{"compound": "cubic Zr2Co3Al", "space_group": "P4_332", "method": "r2SCAN", "density [g/cm³]": 7.29, "energy above competing phases [meV/atom]": 118, "cohesive energy [eV/atom]": 5.19, "states at Fermi level [per eV per atom]": 0.80}
{"compound": "tetragonal Hf5Te4", "space_group": "I4/m", "method": "r2SCAN", "density [g/cm³]": 10.69, "energy above competing phases [meV/atom]": 27, "cohesive energy [eV/atom]": 5.26, "states at Fermi level [per eV per atom]": 0.58}
{"compound": "monoclinic Na2PtTe3", "space_group": "C2/m", "method": "r2SCAN+rVV10", "density [g/cm³]": 6.33, "energy above competing phases [meV/atom]": 104, "cohesive energy [eV/atom]": 3.29}
{"compound": "triclinic (H3O)PbFe5(HSO4)6(SO4)6", "space_group": "P1", "method": "r2SCAN+U", "density [g/cm³]": 2.92, "energy above competing phases [meV/atom]": 11}
{"compound": "half-Heusler TaPtGa", "method": "PBEsol", "density [g/cm³]": 13.75, "energy above competing phases [meV/atom]": -19}
{"compound": "Tl5Cu4Sc10Se4S16", "space_group": "P2/m", "method": "r2SCAN+rVV10", "density [g/cm³]": 5.03, "energy above competing phases [meV/atom]": 27, "cohesive energy [eV/atom]": 4.88, "states at Fermi level [per eV per atom]": 0.13}
{"compound": "triclinic vanadium(II) sulfide (VS)", "space_group": "P1", "method": "r2SCAN+rVV10", "density [g/cm³]": 4.33, "energy above competing phases [meV/atom]": 266, "cohesive energy [eV/atom]": 5.08, "expt.": "VS (hexagonal, P63/mmc): density 4.89 g/cm³ (theoretical density)"}
{"compound": "orthorhombic Mn8CoNiPt6", "space_group": "Cmmm", "method": "r2SCAN", "density [g/cm³]": 12.79, "energy above competing phases [meV/atom]": 37, "cohesive energy [eV/atom]": 4.93, "states at Fermi level [per eV per atom]": 0.27}